Calculated properties

zinc-blende GaAs (space group F-43m), Si on As's site next to Si on As's site, charge -1, spin 1/2, about C2v symmetry, nucleus: As with 4 Ga at 2.45 to 2.46 Å, 8.05 Å from the atom with the most spin, mean of 2 alike by HSE06 hybrid DFT (remark: probably depends on the cell's size; the isotropic part lacks core polarization; in a test radical the isotropic part was over 25% off the all-electron value) => ⁷⁵As A-tensor principal value closest to zero -6.55 MHz, ⁷⁵As hyperfine principal component A_2 (ordered by magnitude) -6.81 MHz, ⁷⁵As principal hyperfine coupling constant of largest magnitude 18.2 MHz